Cu2CdHg3Ga2Se8 [C2] was studied in HSE06 (remark: doubtful: it includes the strain energy of another functional's geometry), where its ΔE_mix vs. I-42m CuHg2GaSe4 and I-42m CuCd2GaSe4 equals -0.010 meV/atom.